First-principles data

Ag₃SO₄F [P4̄3m, #215] (under 16 GPa pressure) was studied in PBEsol+D3(BJ) (remark: without LO-TO splitting), where its maximum zone-center phonon frequency (no LO-TO splitting) equals 1088 1/cm. Within r2SCAN meta-GGA, CaSn₂Sb [P4/mmm, #123] (-4.5% (001) biaxial strain) (remark: without LO-TO splitting) is found to have a maximum zone-center phonon frequency (no LO-TO splitting) of 206 1/cm. Within PET-OMat-S (machine-learned potential), TaCrC [P3m1, #156] (-0.75% (112̄0) biaxial strain) (remark: without LO-TO splitting) is found to have a maximum zone-center phonon frequency (no LO-TO splitting) of 665 1/cm. Within PBEsol+D3(BJ), AsSBr [P2₁/m, #11] (remark: without LO-TO splitting) is found to have a maximum zone-center phonon frequency (no LO-TO splitting) of 333 1/cm. Within r2SCAN meta-GGA, LiInTe₂ [P3̄m1, #164] (remark: without LO-TO splitting) is found to have a maximum zone-center phonon frequency (no LO-TO splitting) of 235 1/cm. Within r2SCAN meta-GGA, FeNi₂Te₄ [C2/m, #12] (under 10 GPa pressure) (remark: without LO-TO splitting) is found to have a maximum zone-center phonon frequency (no LO-TO splitting) of 249 1/cm. Within DFT (PBEsol), BaSrZn4 [Imm2] (remark: without LO-TO splitting) is found to have a maximum zone-center phonon frequency (no LO-TO splitting) of 139 1/cm. Within HSE06 hybrid DFT, Cs3RbAg2P2 [Pm] (remark: without LO-TO splitting) is found to have a maximum zone-center phonon frequency (no LO-TO splitting) of 278 1/cm.